Calculated properties

## gaseous Ti(OtBu)4, name: tetrakis(tert-butoxo)titanium
PBE0-D3(BJ)//ωB97X-D3(BJ) results
remark: not checked against measurements
first vertical ionization energy: 8.57 eV
adiabatic ionisation energy: 8.15 eV
adiabatic electron affinity (AEA): 0.42 eV
anion VDE: 1.17 eV

## gaseous InMe2Ph, name: dimethyl(phenyl)indium
CCSD(T)//ωB97X-D3(BJ) results
remark: not checked against measurements
first vertical ionization energy: 9.02 eV
adiabatic ionisation energy: 8.12 eV
adiabatic electron affinity (AEA): 0.51 eV
anion VDE: 1.23 eV

## gaseous Cr(C6H6)(CO)3, name: (benzene)tricarbonylchromium
ωB97M-V//ωB97X-D3(BJ) results
remark: not checked against measurements; the double hybrid and the other functionals disagree
first vertical ionization energy: 7.15 eV

## gaseous TeH(OtBu), name: (tert-butoxo)hydridotellurium
CCSD(T)//ωB97X-D3(BJ) results
remark: not checked against measurements
first vertical ionization energy: 8.30 eV
adiabatic electron affinity (AEA): 0.71 eV
anion VDE: 1.69 eV

## gaseous Ir(iPr-amd)(C2H4), name: (N,N'-diisopropylacetamidinato)(ethylene)iridium
ωB97M-V//ωB97X-D3(BJ) results
remark: not checked against measurements
first vertical ionization energy: 6.28 eV
adiabatic ionisation energy: 6.08 eV
adiabatic electron affinity (AEA): 1.11 eV
anion VDE: 1.63 eV

## gaseous TiCl4(CO), name: carbonyltetrachlorotitanium
CCSD(T)//ωB97X-D3(BJ) results
remark: not checked against measurements
first vertical ionization energy: 11.44 eV
adiabatic ionisation energy: 10.47 eV